Simulation summary

| crystal | space group | case | theory | result |
|---|---|---|---|---|
| CsHgS | Cmmm, No. 65 | - | r2SCAN | formation energy per atom -0.78 eV atom⁻¹ |
| InTi2S4 | Fd-3m, No. 227 | metal: Li, role: anode | r2SCAN | average discharge voltage to a 0.05 V cutoff vs. Li metal 0.80 V; specific capacity Q for Li at potentials ≥ 0.05 V 976 mAh/g; volume change on Li uptake down to 0.05 V 119 % |
| LiAgSn2F10·2H2O | P1, No. 1 | - | r2SCAN | average volume per atom 11.8 Å3/atom |
| Cu18Zn2O15 | C2, No. 5 | - | r²SCAN+rVV10 | bulk modulus B0 141 GPa |
| AlN | Pa-3, No. 205 | - | DD-r²SCANH | DD-r2SCANH minimum direct gap minus fundamental gap 0.00 eV |
| Au3SbS3 | R3c | - | r²SCAN+rVV10 | formation energy per atom -0.15 eV atom⁻¹ |
| YPdRuO5 | P21/m | - | r2SCAN | max. atomic moment 1.41 μ_B; net magnetization 0.00 T; energy gain of the FM state over the most stable alternative spin configuration -89 meV per magnetic atom |
| Al4As2Se3 | Cc | - | r²SCAN+rVV10 | average volume per atom 23.9 Å3/atom |
| MnCoNi3Be2Si | P-4m2, No. 115 | - | r2SCAN | max. atomic moment 3.72 μ_B; net magnetization 0.00 T; modulus of the electron spin polarization P(EF) 0.00 %; energy gain of the FM state over the most stable alternative spin configuration -105 meV per magnetic atom |
| NaLaCr2O4 | P4/mmm, No. 123 | - | r²SCAN+U | ρ 5.33 g/cm^3; decomposition energy ΔEd (compound minus competing phases) 148 meV/atom |
| ordered In0.5Al1.5O3 | Pbca, No. 61 | - | r2SCAN | average volume per atom 10.8 Å3/atom |
| YZrFe3Al | P63mc, No. 186 | - | r2SCAN | max. atomic moment 2.52 μ_B; net magnetization 0.00 T; modulus of the electron spin polarization P(EF) 0.00 %; energy gain of the FM state over the most stable alternative spin configuration -76 meV per magnetic atom |
| HgReCl6 | P-31c, No. 163 | - | r²SCAN+rVV10 | formation energy per atom -0.89 eV atom⁻¹ |
| Pd6Sn2Ge | P-62m | - | r2SCAN | formation energy per atom -0.55 eV atom⁻¹ |
| Ga2MoO6 | P-31m, No. 162 | - | r2SCAN | formation energy per atom -1.99 eV atom⁻¹ |
| rock-salt SnTe | Fm-3m | (100) surface | r²SCAN+rVV10 | ionisation energy 4.15 eV |
| BaLaNbO5 | P-1, No. 2 | - | r2SCAN | ρ 6.27 g/cm^3; decomposition energy ΔEd (compound minus competing phases) 27 meV/atom; cohesive energy 6.67 eV atom⁻¹ |
| SrRu2O4 | I41/amd | - | r2SCAN | shear modulus of elasticity 47 GPa; modulus of elasticity 127 GPa |
| HfSn3 | Pmma | - | r2SCAN | ρ 9.01 g/cm^3; decomposition energy ΔEd (compound minus competing phases) 95 meV/atom; cohesive energy 4.14 eV atom⁻¹; DOS at EF 0.41 per eV per atom |
| LiZnScN2 | P3m1, No. 156 | - | a learned potential, quasi-harmonic to first order, on a structure that the potential relaxed and DFT didn't | direction-averaged linear CTE at 300 K (MLIP) 10.0 ppm/K; average linear CTE (300–1000 K, MLIP) 12.0 ppm/K; MLIP-predicted mode-averaged Gruneisen parameter at T = 300 K 1.58; (∂P/∂T)_V at 300 K from a machine-learned interatomic potential 4.74 MPa/K; MLIP-predicted coefficient of thermal expansion αa at 300 K 10.1 ppm/K; coefficient of thermal expansion in the b direction at 300 K calculated with a machine learning interatomic potential 10.1 ppm/K |
| Sr4ZnO5 | Pmn21, No. 31 | - | r2SCAN | calculated bandgap energy 1.71 eV |
| LiAlSnSe4 | I-4 | - | HSEsol | average volume per atom 25.9 Å3/atom |
| Sc3PtC4(101) slab | Immm, No. 71 | - | r2SCAN | WF 2.93 eV |
| Sn2SiO4 | P2, No. 3 | - | r²SCAN+rVV10 | ρ 5.13 g/cm^3; decomposition energy ΔEd (compound minus competing phases) 38 meV/atom; cohesive energy 5.41 eV atom⁻¹ |